Simulation summary

1. H-free amorphous silicon oxycarbide with 9 at.% C (Si42C10O64 model), reaction Si-C + HCl → Si-Cl + H-C of one molecule with one Si-C bond, reacted structure, one 1.89 Å bond chosen as representative, attacked Si (2 O, 2 C), leaving C (4 Si, at 84°, 103° and 112° to the bond): r2SCAN+rVV10 (remark: the glass is a bond-switching model; other bonds change too) Si–C distance (attacked atom to leaving atom) 3.05 Å, distance between the attacked Si and the Cl of the molecule 2.04 Å, Cl(molecule)–H(transferred) distance 3.76 Å, leaving C–transferred H separation 1.11 Å